First-principles data

Crystal & Space group & Case & Theory & Remark & Substitution energy [eV] \\
\hline
Ga$_2$AlP$_2$Sb & P3m1 & S$_{\mathrm{P}}$ center (next to 1 Al and 3 Ga), substitution level 1/8 & MACE-MPA-0+D3(BJ) (machine-learned potential) & - & -0.4 \\
MgB2TiO6 & R-3 & In substituting for Mg, 1 in 4 & AM05 & doubtful: it includes the strain energy of another functional's geometry & 3.6 \\
MgCd$_4$ZnTe$_6$ & Cm & In$_{\mathrm{Cd}}$ center (site 4 of 4), substitution level 1/12 & r2SCAN & doubtful: it includes the strain energy of another functional's geometry & 1.0 \\
chalcopyrite AgGaS2 & I-42d & Na substituting for Ag, 1 in 8 & LDA & - & -1.6 \\
LaNiSi & I4$_1$md & Co$_{\mathrm{Ni}}$ center, biaxially strained by -1.5% in the ordered crystal's own (001) plane, 1 out of 10 & r²SCAN+rVV10 & doubtful: it includes the strain energy of another functional's geometry & 0.7 \\
HfSnSi2O8 & I-4m2 & Al substituting for Si (site 2 of 2), 1 in 6 & PBEsol & - & 2.5 \\
BaCa3Zn2N4 & Amm2 & O substituting for N (site 2 of 4), 1 in 12 & LDA & doubtful: it includes the strain energy of another functional's geometry & -2.8 \\
WMoSSe$_3$ & P3m1 & vanadium incorporated on the Mo sublattice, substitution level 1/4 & PET-OMat-S+D3(BJ) (machine-learned potential) & - & -0.2 \\
Fe$_2$Ni & P-3m1 & Pt$_{\mathrm{Ni}}$ center, substitution level 1/9 & MACE-MPA-0 (machine-learned potential) & - & -0.3 \\
HfZr$_2$GeO$_8$ & Pm & Ga$_{\mathrm{Zr}}$ center (site 1 of 2), substitution level 1/4 & PBEsol & - & 7.1 \\
Ta$_2$NbN$_3$ & R32 & Zr$_{\mathrm{Ta}}$ center, substitution level 1/8 & PET-OMAD-S (machine-learned potential) & - & -0.6 \\
fluorite-type SrF$_2$ & - & Ag$_{\mathrm{Sr}}$ center, substitution level 1/8 & vdW-DF-C09 & doubtful: it includes the strain energy of another functional's geometry & 9.8 \\